HSE06 predicts that neutral H in an interstitial position in Hf4C3Sb [P6_3/mmc, no. 194] (48-atom supercell, referenced to the pure elements) (remark: doubtful: it includes the strain energy of another functional's geometry) has a formation energy of 0.84 eV.

PBEsol predicts that P substituting for S (next to 1 Cd and 3 Mg) in Mg3Cd4S4Se3 [P1] (1 in 8) has a total magnetization of the cell of 0.999 μB and a maximum atom-resolved spin moment of 0.241 μB.

PBEsol gives a thin film exposing the (10-10) face of MgIr2Sn2 (thickness t ≈ 12 Å (ordered-cell indices), Ru substitution at the outermost Ir sites) a mean NN distance of 2.643 Å, an out-of-plane distance between the outermost atoms of 10.25 Å and a nearest-neighbour separation between a substitutional atom and the host film of 2.557 Å.

r²SCAN gives a neutral Bi-on-Ir antisite in Ir2BiO6 [P-31m, no. 162] (27-atom supercell, referenced to the pure elements) (remark: not the ground state) a formation energy of -0.46 eV.

HSE06 predicts that a thin film exposing the (100) face of Ru4Ni3 (approximately 8 Å thick, {221} in cubic notation, with iron replacing the outermost ruthenium) has an electronic density of states near the Fermi level (within about 0.2 eV) of 0.471 states/eV per atom, a degree of spin polarisation around EF of -15.44 % and a maximum atom-resolved spin moment of 3.377 μB.

r²SCAN gives the (100) face of Cs2PtHgBr6 [I4/mmm, no. 139] (thickness t = 11.7 Å) a calculated direct band gap of 1.319 eV.

PBEsol+SOC predicts that Y substituting for Ca in CaCr2O6 [C2/m, no. 12] (sublattice concentration 1/4) has a total magnetization of the cell of 8.999 μB, a maximum atom-resolved spin moment of 1.227 μB and a maximum absolute m_orb over all atomic sites of 0.020 μB.

PET-OMAD-S (machine-learned potential) predicts that Cu3Au3In2 [Pmmm] has a cell volume per atom of 15.8 Å³/atom.